## YAgO2 (P63/mmc, #194), at 4 GPa
DFT (LDA) results
volume: 15 Å³/atom

## ZrPt2S5Se (P3m1, #156)
r2SCAN+D3(BJ) results
volume: 20 Å³/atom

## Bi2Te2Se (C2/m, #12)
DFT (LDA) results
volume: 31 Å³/atom

## B4AsP3 (P-43m, #215)
MS1 results
volume: 12 Å³/atom

## BSbO4 (F-43m, #216)
MS0 results
volume: 18 Å³/atom

## LaAuZn (P-6m2, #187)
TM results
volume: 22 Å³/atom

## Cs2TlInI4 (P2/m)
hybrid DFT (HSE06) results
volume: 52 Å³/atom

## ScAl3N4 (R3m)
r2SCAN+D3(BJ) results
volume: 11 Å³/atom